Calculations on Sn8AuPd [C222, orthorhombic] with r²SCAN (remark: doubtful: it includes the strain energy of another functional's geometry) yield a formation enthalpy of -0.1 eV/atom. Calculations on WTi4CN4 [Imm2, orthorhombic] with SevenNet-0 (machine-learned potential) yield a Hill shear modulus of 105.6 GPa and an E_VRH of 281.1 GPa. Calculations on TaW2VO8 [Cmm2, orthorhombic] with SevenNet-0 (machine-learned potential) (remark: doubtful: it relaxed to a cell whose proportions differ from the given one's by over 8%; without LO-TO splitting) yield a maximum zone-center phonon frequency (no LO-TO splitting) of 702 1/cm. Calculations on In4NPAs2 [Cm, monoclinic] with PBEsol yield a formation enthalpy of 0.0 eV/atom. Calculations on W3NbS8 [Pmm2, orthorhombic] (+2.4% biaxial strain in the (010) plane) with GFN1-xTB (tight binding) yield a calculated electronic band gap of 0.0 eV. With PBE, we obtain for InSc3O6 [Cm] an electron effective mass m* of 0.58 m0. With PBE+U, we obtain for MnAg2GeO4 [Pc, monoclinic] a V/N of 15 A^3/atom. Calculations on Cd2SSe [P3m1] (+3% biaxial strain in the (11-20) plane, other dimensions held) with MACE-MPA-0 (machine-learned potential) yield an elastic strain energy of 14.95 meV atom⁻¹ and a mean in-plane normal stress in the tension-positive convention of 2.659 GPa. Calculations on D0a Ni3Nb (-2% biaxial strain in the (001) plane) with PET-MAD-S 1.6 (machine-learned potential) yield an elastic strain energy of 10.97 meV atom⁻¹ and a mean in-plane normal stress in the tension-positive convention of -7.562 GPa. Calculations on NbW3GeSi7 [Cm, monoclinic] with PBEsol yield a N(E) within ~0.4 eV of E_F of 0.223 states/eV per atom. With PW91, we obtain for Co2Ni2Al3 [R-3m] (+2.4% biaxial strain in the (0001) plane) a N(E) within ~0.2 eV of E_F of 1.061 states/eV per atom, a spin polarization near the Fermi level of -42.87 % and a largest local spin magnetic moment μ_spin of 1.026 μ_B. Calculations on Mo2Hf2CN [Cmmm, orthorhombic] with MACE-MPA-0 (machine-learned potential) (remark: without LO-TO splitting) yield a maximum zone-center phonon frequency (no LO-TO splitting) of 602 1/cm.